Simulation summary

Formula	Space group	System	Functional	Remark	Result
Zn4Se2STe	Pm	-0.75% biaxial strain parallel to (010)	PBE	-	hole effective mass (harmonic mean over directions) 0.254 mₑ
Tl2BrCl	P4/mmm	-	optB88-vdW	doubtful	hole effective mass (harmonic mean over directions) 0.390 mₑ
AlNbO4 (aluminium niobate)	Pnc2	-	PBEsol	-	cell volume per atom 10 Å³/atom
Ga4TeSeS2	-	freestanding sheet	r2SCAN+D4	-	min. optical phonon freq. at Γ (imag. as negative) 58.00 1/cm